Calculated properties

orthorhombic Bi3Rh2Mg8 (Cmmm) was studied in DFT (r2SCAN), where its density of states at the Fermi level equals 0.30 per eV per atom.